{"compound": "near-interface oxygen vacancy in the Al2O3/As-terminated In0.5Ga0.5As(001) stack", "system": "3.6 Å into the amorphous Al2O3 from interface 1, the upper As-terminated (001) face of In0.5Ga0.5As against Al2O3, at a site bonded to 3 Al, Fermi level at the VBM of In0.5Ga0.5As, against O2 molecules", "method": "hybrid DFT (HSE06)", "remark": "one site in one model; not checked against measurements", "formation energy (charge 0) [eV]": 6.59}
{"compound": "the reaction SiH3N(CH3)2* → SiH2N(CH3)2* + H* on Mo(111)", "method": "harmonic transition-state theory on RPBE//rev-vdW-DF2", "remark": "it probably has a faster way to split", "log10 of the forward rate constant in s⁻¹ (200 °C)": 12.9, "log10 of the forward rate constant in s⁻¹ (300 °C)": 12.9, "log10 of the forward rate constant in s⁻¹ (400 °C)": 12.9, "log10 of the backward rate constant in s⁻¹ (300 °C, per site at unit coverages)": -0.1, "log10 of the reaction probability per collision from the gas (300 °C)": 0.0}